{"formula": "ZnGa2SnO6", "sg": "R3, no. 146", "xc": "HSE06", "theoretical lowest direct bandgap [eV]": 3.804}
{"formula": "Rh3Co4Ni", "sg": "Pmm2, no. 25", "xc": "mBEEF", "remark": "doubtful: it includes the strain energy of another functional's geometry", "enthalpy of formation [eV per atom]": 0.01}